the reaction (CH3)3CNH2* → CH3C(CH2)(CH3)NH2* + H* on Mo(110) precovered with 3.6 N(CH3)2 per nm², 1.12 nm² cell by rev-vdW-DF2 (remark: this method missed its lab check on clean surfaces' barriers; the layer rearranges into a higher form than its reference, and a lower one may exist) => energy barrier for the surface reaction from the adsorbed initial state 0.79 eV, Ea,app (from the gas-phase reactant) 0.61 eV, ΔETS relative to the clean surface (gas-phase reference for both) 1.32 eV
reaction Ru(CH2CHCHCH2)(PhEt)* → Ru(PhEt)* + CH2CHCHCH2* on Ru(0001) precovered with 7.5 O per nm², 1.59 nm² cell, PhEt: ethylbenzene by optB88-vdW//rev-vdW-DF2 (remark: the same calculation in rev-vdW-DF2 missed its lab check on clean surfaces' barriers; an adsorbate's ring lies on the surface, and has nearly left its metal; an adsorbed state may be short-lived; the barrier may be far too high, as the path may not begin at the reactant's lowest pose; DFT didn't follow the whole path; the saddle is mainly another motion than the bond's breaking) => energy barrier for the surface reaction from the adsorbed initial state 2.07 eV
reaction Al(CH3)2Cl* → Al(CH3)Cl* + CH3* on Al-terminated θ-CuAl2(001) precovered with 3.8 (Cp) per nm², 1.83 nm² cell by RPBE//rev-vdW-DF2 (remark: the surface itself rearranges; an adsorbed state may be short-lived; the barrier may be far too high, as the path may not begin at the reactant's lowest pose; the layer rearranges into a higher form than its reference, and a lower one may exist; the search may have missed a lower arrangement of the layer) => energy barrier for the surface reaction from the adsorbed initial state 2.37 eV
reaction Rh(MeCp)(chd)* → Rh(MeCp)* + chd* on Rh(211), chd: 1,3-cyclohexadiene by r2SCAN+rVV10//rev-vdW-DF2 (remark: the same calculation in rev-vdW-DF2 missed its lab check; an adsorbate's ring lies on the surface, and has nearly left its metal; DFT didn't follow the whole path; the slab's lower magnetic state isn't used) => energy barrier for the surface reaction from the adsorbed initial state 0.11 eV
the reaction cyclo[C(CH2CH3)(O)CHCCCH]* → CH3CH2C(O)CHCCCH* on Ir(100) by rev-vdW-DF2 (remark: this method missed its lab check) => energy barrier for the surface reaction from the adsorbed initial state 1.00 eV